Simulation summary

AgCu2AsTe4 in I-42m; r²SCAN+rVV10; nearest neighbours (Cu–Te) 2.54 Å; nearest neighbours (As–Te) 2.66 Å; nearest neighbours (Ag–Te) 2.75 Å
Rh2ZrSn in I4/mmm; DFT (r2SCAN); nearest neighbours (Rh–Sn) 2.83 Å; nearest neighbours (Rh–Zr) 2.83 Å
BaSr₂Mg₂ in No. 127; DFT (r2SCAN); field gradient Vzz (Ba) 2.02 ×10²¹ V/m²; field gradient's asymmetry (Ba) 0.00; quadrupole coupling size (Ba) 11.5 MHz; highest NQR line (Ba) 5.76 MHz; field gradient Vzz (Sr) 3.26 ×10²¹ V/m²; field gradient's asymmetry (Sr) 0.27
Ba2Rh2In in C2/c; DFT (r2SCAN); interband ε2 (3 eV) 14; interband ε2 (5 eV) 3.2
HfCo₂Zn in No. 123; DFT (r2SCAN); interband ε2 (0.5 eV) 51; interband ε2 (0.75 eV) 52; interband ε2 (1 eV) 43; interband ε2 (1.25 eV) 34; interband ε2 (1.5 eV) 30; interband ε2 (2 eV) 27
Sc₂Rh₅AlB₂ in No. 127; DFT (r2SCAN); permittivity at 633 nm (ε1) 5.6; permittivity at 633 nm (ε2) 19
Lu₂O₂S in No. 164; DFT (r2SCAN); electrons per atom (filled shells, Lu 5d) 1.4; band centre from the valence band top (filled shells, Lu 5d) -3.38 eV; electrons per atom (filled shells, Lu 4f) 14; band centre from the valence band top (filled shells, Lu 4f) -2.90 eV; electrons per atom (filled shells, O 2p) 4.9; band centre from the valence band top (filled shells, O 2p) -3.10 eV
Sc₄GeAsS₂ in No. 10; DFT (r2SCAN); energy of formation -1.71 eV/atom
TlZnInBr4 in P21/m; r²SCAN+rVV10 shifted to the HSE06 gap; refractive index at long wavelengths 2.13; electronic permittivity 4.55; refractive index at 589 nm 2.23; birefringence at long wavelengths 0.107; birefringence at 589 nm 0.128; Abbe number 15
Mn₆Ni₁₆As₇ in No. 225; DFT (r2SCAN); reflectance (450 nm) 48 %; reflectance (550 nm) 48 %; reflectance (633 nm) 52 %; reflectance (650 nm) 53 %
NbZn₂ Laves phase; DFT (r2SCAN); states at the Fermi level per eV per atom of its element (Nb 4d) 0.58; states at the Fermi level per eV per atom of its element (Zn 3d) 0.010
KSrPO₄ in No. 62; r²SCAN shifted to the HSE06 gap; refractive index at 589 nm (along a) 1.66; refractive index at 589 nm (along b) 1.65; refractive index at 589 nm (along c) 1.65